Calculated properties

With RPA@PBEsol//r2SCAN+rVV10, we obtain for NH3 adsorbed on monolayer WSe2 (freestanding) (molecular adsorption, coverage 0.66 nm⁻²) (remark: not checked against measurements) an adsorption energy E_ads (negative = exothermic) of -0.10 eV.
Calculations on hydroxylated rutile SnO2(110) with 4.7 terminal OH and 4.7 bridging OH per nm², with CO adsorbed (molecular adsorption, coverage 0.78 nm⁻²) with r2SCAN+rVV10 (remark: not checked against measurements; depends on the slab's thickness) yield an adsorption energy E_ads (negative = exothermic) of -0.21 eV.
Calculations on HfCl4 adsorbed on bare cubic TaN(100), distorted (coverage 0.65 per nm², intact) with r2SCAN+rVV10 (remark: this method missed its lab check; the thin slab distorts; the surface is metastable, as it has a lower form) yield an adsorption energy E_ads (negative = exothermic) of -4.23 eV.
Calculations on Ru(dmbd)(CO)3 adsorbed on Ru(0001) precovered with 1.3 dmbd per nm² (1.59 nm² cell, dmbd: 2,3-dimethylbutadiene) with RPBE//rev-vdW-DF2 (remark: the same calculation in rev-vdW-DF2 missed its lab check on clean surfaces; a ligand is bound by another atom than usual) yield an E_ads (negative if bound) of -0.55 eV.